Calculated properties

α-cristobalite SiO2(101) surface with 4.9 single silanol groups per nm², band of the O-H stretch of weakly hydrogen-bonded OH bonded to Si (the higher in wavenumber of 2 such; 4 modes per cell), lateral cell size 1.6 nm² | GGA-PBEsol | avg. bond length (stretching bonds): 0.979 Å
bare AlN(10-10) surface, band of the antisymmetric Al-N stretch of N bonded to three Al and Hf (the 3rd highest in wavenumber of 3 such; one mode per cell) at the reacting site after the step Hf(NMe2)4 → Hf(NMe2)3* + NMe2*, lateral cell size 0.9 nm² | HSE06-D3(BJ) (remark: the product may have lower forms) | avg. bond length (stretching bonds): 1.912 Å
zinc-blende ZnS(110), with one H2S for each top Zn, a third of them split into SH and H, band of the antisymmetric Si-C stretch of CH3 bonded to Si (mixed with the rock of CH3 bonded to Si; one mode per cell) at the reacting site after the step S-H* + SiMe3(NMe2) → S-SiMe3* + HNMe2, 1.2 nm² cell | r2SCAN+rVV10 (remark: the product may have lower forms) | avg. bond length (stretching bonds): 1.855 Å | Cartesian interatomic force constant along the bond: 15.3 eV/Å² | participation of the named motion in the band: 58 %
hydroxylated α-Al2O3(0001) slab bearing 15.3 bridging OH per square nanometer of surface, band of the O-H stretch of weakly hydrogen-bonded OH bonded to two Al (one mode per cell) at the reacting site after the step O-SiMe3* + TiCl4 → O-TiCl3* + SiMe3Cl (earlier: SiMe3(NMe2) binds at O-H and loses NMe2 as HNMe2), lateral cell size 1.4 nm² | r2SCAN+rVV10 (remark: the product may have lower forms) | avg. bond length (stretching bonds): 0.968 Å | Cartesian interatomic force constant along the bond: 46.2 eV/Å² | H···Cl hydrogen bond distance: 2.39 Å
(001) facet of monoclinic HfO2 hydroxylated to 7.6 bridging OH sites per nm², band of the O-H stretch of OH bonded to two Hf (one mode per cell) at the reacting site before the step O-H* + (O)2HfCl2* → (O)3HfCl* + HCl (earlier: HfCl4 binds at O-H and loses Cl as HCl, then the grafted group loses Cl as HCl to another O-H; one surface proton had also moved), lateral cell size 1.1 nm² | rev-vdW-DF2 | avg. bond length (stretching bonds): 0.971 Å
pristine Ru(0001) slab, band of the Co-C stretch of C bonded to Co, O and three Ru (one mode per cell) at the reacting site after the step CoCp(CO)2 → Co(C5H5)(CO)* + CO*, lateral cell size 1.0 nm² | GGA-PBEsol (remark: the product may have lower forms) | avg. bond length (stretching bonds): 1.798 Å
otherwise H-terminated Si(110), band of the Ge-H stretch of GeH bonded to Ge and two Si (one mode per cell) at the reacting site before the step CH3* + H* → CH4(g) (at two bonded surface atoms (Ge-CH3 and Ge-H)), lateral cell size 1.3 nm² | GGA-PBEsol | avg. bond length (stretching bonds): 1.550 Å
amorphous InGaZnO4 with 6.9 OH per nm², band of the Al-O stretch of O bonded to Al, Ga and In (mixed with the In-O stretch of O bonded to Al, Ga and In; one mode per cell) at the reacting site before the step O-AlMe(OiPr)* + H2O → O-Al(OH)(OiPr)* + CH4 (earlier: AlMe2(OiPr) monomer binds at O-H and loses Me as CH4), 1.2 nm² cell | r2SCAN+rVV10 (remark: one small patch, and a learned potential made the glass) | avg. bond length (stretching bonds): 1.784 Å | Cartesian interatomic force constant along the bond: 12.6 eV/Å² | participation of the named motion in the band: 45 %